Computed values

| crystal | symmetry | system | functional | computed electronic band gap [eV] | lab value |
|---|---|---|---|---|---|
| InMg<sub>2</sub>NaSe<sub>4</sub> | I-42m, tetragonal | - | r2SCAN+D3(BJ) | 2.57 | - |
| C<sub>4</sub>HfSiTi<sub>2</sub> | P3m1, trigonal | - | r²SCAN | 0.92 | - |
| AlIn<sub>3</sub>N<sub>4</sub> | P-43m, cubic | +2% biaxial (001) strain at constant perpendicular cell length | PBE0 | 1.96 | - |
| half-Heusler PdSbY | - | - | GGA-PBEsol | 0.24 | - |
| KLuO<sub>2</sub> | P6<sub>3</sub>/mmc, hexagonal | [1-100], [11-20] shear strain component = +2.25% | B3PW91 | 5.64 | - |
| Zr2MgIn | I4/mmm | - | HSE | 0.00 | - |
| Co4GeSi | P4/mmm | - | PBEsol+SOC | 0.00 | - |
| RuTi<sub>4</sub> | I4/m, tetragonal | - | optPBE-vdW | 0.00 | - |
| Ba2InSbO6 | Fm-3m | - | GGA-PBEsol | 0.94 | - |
| InIrMgZr | F-43m, cubic | - | HISS | 1.22 | - |
| Ca2CdIBr5 | Cm | +2.4% uniaxial strain along [010] | rev-vdW-DF2 | 2.57 | - |
| zinc silicon nitride (ZnSiN<sub>2</sub>) | R3m, rhombohedral | external pressure of 5 GPa | PBEsol+D3 | 0.94 | - |
| B<sub>2</sub>Co<sub>3</sub>Sc | P6/mmm, hexagonal | uniaxial strain ∥ [11-20]: +2% | r²SCAN | 0.00 | - |
| AlNb | P4/nmm, tetragonal | - | WC | 0.00 | - |
| Al<sub>2</sub>As<sub>2</sub>GaInSb<sub>2</sub> | Pm, monoclinic | +1.5% biaxial (010) strain at constant perpendicular cell length | GW (G0W0 from r2SCAN) | 0.73 | - |
| PPdTi | P-62m, hexagonal | - | HSE | 0.00 | - |
| Cs2SrRuO6 | Fm-3m | - | GGA-PBEsol | 0.43 | - |
| MgAl4As4Se | R3m | on the lattice of CdAl4As4Se | B3PW91 | 2.56 | - |
| AsClHg<sub>3</sub>I<sub>2</sub> | Pm, monoclinic | - | DFT-LDA | 0.52 | - |
| As<sub>2</sub>CaMg<sub>3</sub>N<sub>6</sub> | P1, triclinic | - | HISS+SOC | 4.78 | - |
| sulfur (S) | P3<sub>2</sub>21, trigonal | uniaxial strain ∥ [0001]: +1.5% | r2SCAN+D3(BJ) | 1.99 | unstrained S (native sulfur, Fddd): band gap = 2.6 eV (approximate) |
| KAgH2 | C2/m | - | HSE | 2.61 | - |
| HfOSn | P3m1, trigonal | - | vdW-DF3-opt2 | 0.00 | - |
| Al<sub>3</sub>Hf<sub>2</sub>Ta<sub>2</sub> | P6/mmm, hexagonal | - | HISS | 0.00 | - |